monoclinic (P21/c) HfO2 with Ce on 6.25% of the cation sites (clamped to the polar phase's (001) plane at +2% biaxial strain, in its own lowest orientation, one quasi-random Hf30Ce2O64 cell) was studied in r2SCAN+rVV10, where its effective coordination number around Ce equals 6.6, its mean bond length around Ce equals 2.244 Å, its effective coordination number around Hf equals 6.7, its mean bond length around Hf equals 2.127 Å, its effective coordination number around O equals 3.4 and its mean bond length around O equals 2.135 Å.